First-principles data

We ran DFT-r2SCAN on the (112) orthorhombic SrSnO3 surface in Pnma, #62 and found that its specific surface energy is 1.40 J/m².

When the (120) tetragonal MgZn4Te5 surface in I-4, #82 is calculated with r²SCAN+rVV10, the specific surface energy is 0.44 J/m².

We ran DFT-r2SCAN on the (301) orthorhombic LiPt5Cu3 surface in Pmmm, #47 and found that its specific surface energy is 1.52 J/m².

We ran DFT-r2SCAN on the (211) tetragonal Co5SiB2 surface in I4/mcm, #140 and found that its specific surface energy is 2.52 J/m².